Simulation summary

Within PBEsol, Fe5CoPd2Ni2 [P4/mmm] (+2% biaxial strain in the (001) plane) is found to have a density of states within about 0.2 eV of the Fermi energy of 0.888 states/eV per atom, an electron spin polarization in an energy window around EF of -64.94 %, a maximum atom-resolved spin moment of 2.920 μB, a strain energy per atom of 2.690 meV atom⁻¹ and an average in-plane stress (tensile positive) of 2.481 GPa. Within mBEEF, Y2Pt4ZnGa3 [P-4m2] (-3.6% uniaxial strain along [110]) is found to have a density of states within about 0.2 eV of the Fermi energy of 0.392 states/eV per atom, a strain energy per atom of 10.39 meV atom⁻¹ and a σ_uniaxial (tensile > 0) of -4.849 GPa. Sn2ZrSe4Te2 [P-3m1] was studied in rev-vdW-DF2, where its density of states within about 0.2 eV of the Fermi energy equals 0.330 states/eV per atom. Sn2InTe4 [P2/m] was studied in PBEsol, where its density of states within about 0.2 eV of the Fermi energy equals 0.366 states/eV per atom, its Voigt–Reuss–Hill shear modulus equals 19.01 GPa, its isotropic Young's modulus in the Voigt–Reuss–Hill (VRH) scheme equals 48.38 GPa, its VRH Poisson's ratio equals 0.272, its polycrystalline longitudinal sound velocity equals 3.071 km/s and its vt (polycrystal) equals 1.718 km/s. Within r²SCAN+SOC, PuIr3B2 [P6/mmm] is found to have a density of states within about 0.2 eV of the Fermi energy of 0.590 states/eV per atom, a maximum atom-resolved spin moment of 5.109 μB and a magnitude of the largest atomic orbital magnetic moment of 1.833 μB. Cu7Ag [P-6m2] (-1.5% biaxial strain in the (10-10) plane) was studied in TASK, where its density of states within about 0.2 eV of the Fermi energy equals 0.295 states/eV per atom. Within OFR2, RuSe2 [P42/mnm] (remark: doubtful: the average over energy may be far from the value at the Fermi level itself, and can even change the other way) is found to have a density of states within about 0.2 eV of the Fermi energy of 0.494 states/eV per atom. Within r²SCAN+rVV10, WTiTe4 [Cmm2] is found to have a density of states within about 0.2 eV of the Fermi energy of 0.521 states/eV per atom.